Calculated properties

α-cristobalite SiO2(101) with 4.9 single silanols per nm², surface O atom (bonded to Si, and to Si of the adsorbate; level with the adsorbate-free surface's top heavy atom) beside the adsorbed product of the step O-Si(SiCl3)Cl2* + NH3 → O-Si(SiCl3)Cl(NH2)* + HCl (earlier: Si2Cl6 binds at O-H and loses Cl as HCl; SiCl3 = trichlorosilyl), coverage 0.61 per nm²
functional: r2SCAN on r2SCAN+rVV10 geometries
remark: the product may have lower forms
ground-state Bader charge of O: -1.62 e
net Bader charge of the core-ionized oxygen atom, core-hole charge included: -0.91 e

bare monoclinic HfO2(-111), surface O atom (bonded to 3 Hf; 2.5 Å below the surface's top heavy atom; one of 3 alike)
functional: r2SCAN on r2SCAN+rVV10 geometries
ground-state Bader charge of O: -1.29 e
net Bader charge of the core-ionized oxygen atom, core-hole charge included: -0.79 e

alpha-Al2O3 (space group R-3c), Be on Al's site, charge -1, atom: O with 1 Be at 1.63 Å and 3 Al at 1.85 to 1.97 Å, 1.6 Å from the defect
functional: r2SCAN meta-GGA
ground-state Bader charge of O: -1.69 e
Bader charge difference Δq of O (defective minus pristine crystal): -0.02 e